First-principles data

compound  space group  case  functional  remark  result
Ti4GaGe7  C2  neutral Ge vacancy (site 2 of 5), 48-atom cell, from the pure elements  DFT-PBEsol  -  defect formation energy 1.16 eV
Zr$_{2}$VS$_{4}$Te$_{2}$  #8  neutral Li interstitial defect (Li$_\text{i}$), 27-atom simulation cell  PBEsol+DMFT  -  maximum long-time d-shell magnetic moment in the paramagnetic phase 1.791 Bohr magnetons; maximum equal-time d-shell moment 2.332 Bohr magnetons
In$_{2}$Al$_{3}$P$_{2}$As$_{3}$  #8  neutral missing Al atom (VAl) (next to 2 As and 2 P), pure-element reservoirs, 30-atom supercell  DFT-PBEsol  doubtful  defect formation energy 4.20 eV
Zr3CoRuSn3  P-62c  -  PET-OMat-S (machine-learned potential)  -  transverse sound velocity v$_{t}$ of the polycrystalline aggregate 2.502 km s⁻¹; θ$_{D}$ from elastic constants 307.4 K